First-principles data

perovskite CaO$_3$Pb by hybrid DFT (HSE06) -> theoretical electronic band gap 1.8 eV
BaPdGe2 (space group Pmmn) by DFT (r2SCAN) -> formation enthalpy -0.7 eV per atom
tetragonal Ba$_2$S$_4$Ta (space group I4/mmm) by r2SCAN+rVV10 -> average volume per atom 26 Å3/atom
V3AsO (space group Cmcm), (110) surface by DFT (r2SCAN) -> WF 3.6 eV
tetragonal La$_4$PbSb$_2$ (space group I$\bar{4}$2d) by r2SCAN+rVV10 -> bulk modulus B 47 GPa
Hg8Cd3OsTe8S4 (space group Cm) by r2SCAN+rVV10 -> density ρ 7.48 g cm⁻³, E$_{hull}$ (compound itself excluded from the hull) 174 meV/atom, cohesive energy of the solid 2.28 eV per atom, total density of states (TDOS) at E$_F$ 0.02 per eV per atom
orthorhombic Al$_2$CaNi$_3$ (space group Cmmm), (201) slab, spin-restricted by DFT (r2SCAN) -> surface energy γ 1.4 J/m2
Lu2ZrO5 (space group C2/c) by DFT (r2SCAN) -> density ρ 7.90 g cm⁻³, E$_{hull}$ (compound itself excluded from the hull) 66 meV/atom, cohesive energy of the solid 7.33 eV per atom
Ag2HgSiSe3S (space group Cm) by an optimally tuned hybrid with spin-orbit coupling -> theoretical electronic band gap 1.4 eV
orthorhombic AsLa$_3$O$_6$ (space group Cmc2$_1$) by hybrid DFT (HSE06) -> theoretical electronic band gap 4.4 eV
triclinic GdKMo$_2$O$_8$ by r2SCAN+U -> theoretical electronic band gap 3.9 eV
monoclinic Ni$_3$RhSi$_4$ (space group Pm) by DFT (r2SCAN) -> net magnetic moment μ 0.0 Bohr magnetons per atom
monoclinic Bi$_7$Cu$_{16}$HfO$_{32}$ (space group C2) by r2SCAN+U -> density ρ 8.26 g cm⁻³, E$_{hull}$ (compound itself excluded from the hull) 31 meV/atom, total density of states (TDOS) at E$_F$ 0.16 per eV per atom
defect chalcopyrite Al$_2$CdS$_4$ (space group I$\bar{4}$) by DFT (r2SCAN) -> energy gain upon hole self-trapping 0.41 eV, ε$_{STH}$ − ε$_{VBM}$ 1.33 eV
NaSiP (space group P63mc), (10-10) surface by r2SCAN+rVV10 -> surface energy γ 0.8 J/m2
Tl-2234 (Ba$_2$Ca$_3$Cu$_4$O$_{12}$Tl$_2$) by r2SCAN+rVV10 -> formation enthalpy -1.9 eV per atom